First-principles data

| Formula | Space group | System | Functional | Result |
|---|---|---|---|---|
| rhombohedral ScSb3Te6 | #166 | tin-on-antimony substitution (SnSb) | the study of a defect (r²SCAN+rVV10, against HSE06's band edges) | ΔE_f of the defect at midgap under optimal growth conditions for its formation 0.10 eV |
| zincblende GeSi | - | manganese-on-silicon substitution (MnSi) | the study of a defect (r²SCAN, against HSE06's band edges) | ΔE_f of the defect at midgap under optimal growth conditions for its formation 1.97 eV |
| Sr2AuP | P21/m | Fe on Au's site | the study of a defect (r²SCAN+rVV10, against HSE06's band edges) | ΔE_f of the defect at midgap under optimal growth conditions for its formation 1.71 eV |
| 6H-SiC | - | palladium-on-silicon substitution (PdSi) | the study of a defect (r²SCAN, against HSE06's band edges) | ΔE_f of the defect at midgap under optimal growth conditions for its formation 5.65 eV; mid-gap defect formation energy minimised over sites and allowed chemical potentials 5.65 eV |
| Zn2SiO4-IV | - | interstitial fluorine atom (F_{i}) | the study of a defect (r²SCAN, against HSE06's band edges, with one trapped carrier's self-interaction removed) | ΔE_f of the defect at midgap under optimal growth conditions for its formation 2.04 eV; interstitial formation energy at mid-gap (elemental reference) -0.76 eV |
| monoclinic SiSeS | #14 | zinc-on-silicon substitution (ZnSi) | the study of a defect (r²SCAN+rVV10, against HSE06's band edges, with one trapped carrier's self-interaction removed) | ΔE_f of the defect at midgap under optimal growth conditions for its formation 1.65 eV |
| trigonal Sr2BaO3 | #164 | chlorine-on-oxygen substitution (ClO) | the study of a defect (r²SCAN, against HSE06's band edges) | ΔE_f of the defect at midgap under optimal growth conditions for its formation -0.18 eV |
| cubic AlIn7As8 | #216 | interstitial phosphorus atom (P_{i}) | the study of a defect (r²SCAN+rVV10, against HSE06's band edges) | ΔE_f of the defect at midgap under optimal growth conditions for its formation 2.83 eV; interstitial formation energy at mid-gap (elemental reference) 2.58 eV |